crystal  space group  theory  formation energy [eV/atom]  experiment
Mg4BeSi10O25  P2/c  r2SCAN meta-GGA  -3.01  -
MgPtSn  P63mc  r2SCAN meta-GGA  -0.59  -
SnO2  Pbcn  HSE06 hybrid DFT  -1.67  SnO2 (cassiterite, P42/mnm): formation enthalpy -580.74 kJ/mol (298 K)
β-In2Se3  R-3m  r2SCAN+rVV10  -0.64  In2Se3 (SOL-A): formation enthalpy -78 kcal/mol, or -0.676 eV/atom (298 K)